Simulation summary

Calculations on an In atom (bonded to 5 O; 2.59 Å from the defect) at interstitial H (charge +1; as a hydroxyl; nearest metals Ga at 2.4 Å, Ga at 2.6 Å, In at 2.6 Å, Zn at 2.8 Å and In at 3.3 Å) in amorphous phase of In-Ga-Zn-O with 1:4:1 cation stoichiometry with LAK on r2SCAN geometries (remark: such values missed their lab check, which had only other elements; a learned potential made the glass; includes a lasting rearrangement of the glass) yield a C_Q(¹¹⁵In) of 242 MHz.
Calculations on MoO₂Br₂ adsorbed on Si-terminated Mo₃Si(110) with 8.9 × 10¹⁴ atoms/cm² of predeposited Si (supercell area of 1.35 nm²) with rev-vdW-DF2 yield a minimum adsorbate–surface Mo–Si distance of 2.47 Å, a shortest bond from adsorbate Mo to surface Mo of 3.36 Å, a minimum adsorbate–surface Br–Mo distance of 2.86 Å, a minimum adsorbate–surface O–Si distance of 1.65 Å, a maximum Mo-Br bond length within the adsorbate of 2.56 Å and a maximum Mo-O bond length within the adsorbate of 2.33 Å.